DFT results

cubic Ta2O5 (No. 225) by derived from HSE06, and from the study of self-trapping (r²SCAN, with the carrier's self-interaction removed), with any spin-orbit correction -> calculated band gap (including any spin-orbit correction) minus the self-trapped electron level depth 3.98 eV